Computed values

a collision-limit estimate on PBE0-D3(BJ) predicts that the gas-phase reaction Ti(NMe2)(OiPr)3 → Ti(NMe2)(OiPr)2 + OiPr (remark: not checked against measurements) has a log10(k∞,max/s⁻¹) at 200 °C of -23.3, a log10(k∞,max/s⁻¹) at 300 °C of -15.7 and a log10(k∞,max/s⁻¹) at 400 °C of -10.3. RPBE//r2SCAN+rVV10 gives the reaction Cl* + H* → HCl(g) (recombinative desorption) with one atom from each of two neighbouring top atoms that aren't dimerised (SiH-Cl and SiH-H) on otherwise H-covered Ge(001)-2×1, with its top layer of Si (2.56 nm² cell) (remark: not checked against measurements) a reaction energy with products at infinite separation of 0.53 eV, a reaction energy to the adsorbed products, before desorption of 0.62 eV and an energy cost of desorbing the gaseous product from the surface of -0.09 eV. DFT (PBEsol) predicts that the polar Pca2₁ phase of HfO2 with 6.25 cat.% Y and 6.25 cat.% Ta (no applied stress, random alloy modelled by one Hf28Y2Ta2O64 SQS, single-domain, axis convention: 1 the longest axis, 3 parallel to P on the fluorite-referenced branch) (remark: not checked against measurements) has a 33 component of the piezoelectric stress tensor e of -1.36 C/m2, a 31 component of the piezoelectric stress tensor e of -1.59 C/m2, a 32 component of the piezoelectric stress tensor e of -1.40 C/m2, a 15 component of the piezoelectric stress tensor e of -0.22 C/m2 and a 24 component of the piezoelectric stress tensor e of 0.71 C/m2. ωB97X-D3(BJ) gives an intermediate of the gas-phase ligand exchange Ti(CH3)Cl3 + BH3 → TiH(CH3)Cl2 + BH2Cl (singlet, with both the old and the new bonds) a B–Cl separation for the bond created by the reaction of 1.91 Å and a Mayer bond index of the B-Cl bond that the reaction creates of 0.85. r2SCAN with half a core hole predicts that the mean spectrum of 32 random O atoms in amorphous indium zinc oxide with an atomic In:Zn ratio of 1:3 (defects: none, broadening: 1 eV, energy calibration: ZnO peak (expt.)) (remark: not checked against measurements; a learned potential made the glass) has an oxygen K-shell absorption cross-section σ at the spectrum's only peak of 0.96 Mb. rev-vdW-DF2 gives NMe3 adsorbed on bare NiSi(010), in the setting Pnma, whose b is the shortest axis (molecular adsorbate, areal density 0.89 nm⁻²) (remark: not checked against measurements; the thin slab distorts) an E_ads (negative for stable adsorption) of -1.35 eV. LAK gives tetragonal Pd5ZnP (space group P4/mmm) (r²SCAN geometry) a ballistic conductance per unit area across the (001) plane of 0.540 ×10¹⁵ S/m², a ballistic conductance per unit area across the (100) plane of 0.420 ×10¹⁵ S/m², a ballistic conductance per unit area across the (110) plane of 0.462 ×10¹⁵ S/m², a ballistic conductance per unit area across the (101) plane of 0.484 ×10¹⁵ S/m² and a ballistic conductance per unit area across the (111) plane of 0.487 ×10¹⁵ S/m². PBEsol ΔSCF on HSE06 geometries gives a C atom (bonded to 3 Si at 1.80 Å; 0.0 Å from the defect's centre; 0.8 Å into the 4H-SiC from the interface at the C face (000-1) of 4H-SiC) at a C dangling bond (backed by three Si) (charge -1; 0.8 Å into the 4H-SiC from the interface at the C face (000-1) of 4H-SiC) in a stack of 4H-SiC/SiO2 heterostructure formed on the polar faces (model no. 4) (remark: atoms' shifts narrowly missed their lab check; one small model of the interface) a ΔBE(C 1s) vs. the interior average of defect-free 4H-SiC of -1.72 eV, a C 1s core-level shift in the initial-state approximation, relative to the average for atoms inside the 4H-SiC in the absence of the defect of -1.63 eV and a C 1s CLS, final-state part (ref. mean line inside defect-free 4H-SiC) of -0.09 eV. HSE06 on r2SCAN geometries predicts that an O atom (bonded to 1 In and 3 Zn; to 1 In, 1 Ga and 2 Zn without the defect; 2.29 Å from the defect) at an O vacancy (charge 0; the missing O was bonded to 1 In, 1 Ga and 2 Zn; nearest metals Zn at 1.7 Å, Zn at 1.7 Å, Ga at 1.7 Å, In at 2.4 Å and In at 3.4 Å) in amorphous InGaZnO4 quenched at 270 K/ps (remark: such values missed their lab check; a learned potential made the glass; includes a lasting rearrangement of the glass) has a ¹⁷O quadrupolar coupling constant C_Q of 3.79 MHz. r2SCAN meta-GGA predicts that a freestanding 1.77 nm thick membrane with (001) surface orientation, made of tetragonal NbAs (space group I41md) (thickness: 12 atomic layers, termination: asymmetric (Nb on top), adsorbate: N (ordered, top side only), coverage: 8.3 atoms/nm²) (remark: not checked against measurements; for the clean film: magnetic here, unlike the bulk, perhaps spuriously) has a [E(slab + n N) − E(slab) − (n/2) E(N2)]/n without ZPE of -0.65 eV. r2SCAN + SOC + Boltzmann transport with a constant relaxation time predicts that MgNi6Ge6 (space group P6/mmm) (r2SCAN structure) (remark: the same calculation in r2SCAN missed its lab check on Hall coefficients for a constant mean free path; so anisotropic that a polycrystal's value can lie far from the mean) has an ordinary R_H at 295 K (H ∥ a, low-field limit, negative if electron-like) of -2.80 ×10⁻¹⁰ m³/C, a R_H (ordinary, B → 0, B ∥ c, T = 295 K, negative if electron-like) of -3.15 ×10⁻¹⁰ m³/C and a 295 K ordinary Hall coeff. (low field, avg. over directions, − for electrons, + for holes) of -2.92 ×10⁻¹⁰ m³/C. r2SCAN-D4//PBE0-D3(BJ) predicts that the gas-phase reaction B(iPr)Cl2 → BHCl2 + propene (remark: not checked against measurements) has a ΔH(298 K) of reaction of 132.6 kJ mol⁻¹. ωB97X-D3(BJ) predicts that gaseous SnCl3(NHtBu) (name: (tert-butylamido)trichlorotin) has a Sn–Cl interatomic distance (central atom to ligand) of 2.293 Å, a r(Sn-N) of 1.976 Å, a smallest Cl–Sn–Cl bond angle of 105 degrees, a largest angle subtended at Sn by two Cl atoms of 108 degrees, a smallest Cl–Sn–N bond angle of 106 degrees and a θ_max(Cl–Sn–N) of 117 degrees. ωB97M-V/SMD//B3LYP-D4 predicts that the aqueous reaction HF + Si(OH)2(NHSiH3)(OP(O)(OH)2) → SiH3(NH2) + SiF(OH)2(OP(O)(OH)2) (1 M in pure H2O, no dissociation, no explicit solvent waters) (remark: checked against only a few measurements; the continuum hydrates HF too weakly) has a reaction Gibbs energy Δ_rG at 25 °C of -62.4 kJ mol⁻¹ and a ΔE_rxn (electronic) of -48.9 kJ mol⁻¹. CCSD(T)//ωB97X-D3(BJ) predicts that the gas-phase dissociative electron attachment e⁻ + HfCpMe2 → HfMe2⁻ + Cp (remark: not checked against measurements) has a thermochemical onset at 0 K of 3.99 eV. transition-state theory on ωB97M-V//r2SCAN+rVV10 predicts that the reaction GeH4(g) + Cl* → H* + GeH3Cl(g) (exchange with a surface group; the two bonds swap partners) at a surface Si atom on Cl-terminated Si(001)-(2×1) under −3.0% biaxial strain (2.22 nm² simulation cell) (remark: not checked against measurements) has a lg(r/s⁻¹) per free surface site, gas → TS, 1 Torr, 400 °C of -9.9, a lg(r/s⁻¹) per free surface site, gas → TS, 1 Torr, 600 °C of -6.9, a lg(r/s⁻¹) per free surface site, gas → TS, 1 Torr, 800 °C of -4.9 and a lg(r/s⁻¹) per free surface site, gas → TS, 1 Torr, 1000 °C of -3.6.